Task: estimate the r²SCAN+rVV10 result for glassy TaYAlOx (Ta:Y:Al = 59:22:19) (remark: a learned potential made the glass).
Answer: electronic dielectric constant 3.98 and static dielectric constant 17.3

Task: estimate the r²SCAN+rVV10 result for amorphous Si31Ge20Te49 (remark: a learned potential made the glass).
Answer: electronic dielectric constant 12.2 and static dielectric constant 18.9

Task: estimate the r²SCAN+rVV10 result for glassy In–As–Se (15 at.% In, 45 at.% As and 40 at.% Se) (remark: a learned potential made the glass).
Answer: electronic dielectric constant 10.4 and static dielectric constant 18.1

Q: What does r²SCAN+rVV10 give for amorphous Si90Ca10 oxide (remark: a learned potential made the glass; the cells have voids)?
A: The electronic dielectric constant is 2.22 and the static dielectric constant is 4.57.

Task: estimate the r²SCAN+rVV10 result for glassy SiBAlCaOx (Si:B:Al:Ca = 67:19:8:6) (remark: a learned potential made the glass).
Answer: electronic dielectric constant 2.26 and static dielectric constant 4.66

Task: estimate the r²SCAN+rVV10 result for amorphous Hf79Mg16La5 oxide (remark: a learned potential made the glass).
Answer: electronic dielectric constant 4.14 and static dielectric constant 20.8

Task: estimate the r²SCAN+rVV10 result for amorphous Ge45Se39Te16 (remark: a learned potential made the glass).
Answer: electronic dielectric constant 12.4 and static dielectric constant 23.8

Q: What does r²SCAN+rVV10 give for glassy silicon calcium oxide (Ca/(Si+Ca) = 0.08) (remark: a learned potential made the glass)?
A: The electronic dielectric constant is 2.26 and the static dielectric constant is 4.77.

Q: What does r²SCAN+rVV10 give for amorphous Si63Mg37 oxide (remark: a learned potential made the glass)?
A: The electronic dielectric constant is 2.43 and the static dielectric constant is 5.81.

Task: estimate the r²SCAN+rVV10 result for glassy TaBaZrGeOx (Ta:Ba:Zr:Ge = 62:15:13:10) (remark: a learned potential made the glass).
Answer: electronic dielectric constant 4.07 and static dielectric constant 17.3

Q: What does r²SCAN+rVV10 give for glassy SiLaBOx (Si:La:B = 65:30:5) (remark: a learned potential made the glass)?
A: The electronic dielectric constant is 2.84 and the static dielectric constant is 9.52.

Task: estimate the r²SCAN+rVV10 result for glassy AlLiTiOx (Al:Li:Ti = 67:20:13) (remark: a learned potential made the glass).
Answer: electronic dielectric constant 3.06 and static dielectric constant 10.2

Task: estimate the r²SCAN+rVV10 result for amorphous Zr35Hf25La25Ti15 oxide (remark: a learned potential made the glass).
Answer: electronic dielectric constant 4.48 and static dielectric constant 24.1

Task: estimate the r²SCAN+rVV10 result for glassy SnGaZnOx (Sn:Ga:Zn = 61:32:7) (remark: a learned potential made the glass).
Answer: electronic dielectric constant 4.13 and static dielectric constant 13.9

Q: What does r²SCAN+rVV10 give for glassy NbSiOx (Nb:Si = 61:39) (remark: a learned potential made the glass; the cells have voids)?
A: The electronic dielectric constant is 3.40 and the static dielectric constant is 12.8.

Task: estimate the r²SCAN+rVV10 result for amorphous In90W10 oxide (remark: a learned potential made the glass).
Answer: electronic dielectric constant 4.45 and static dielectric constant 17.3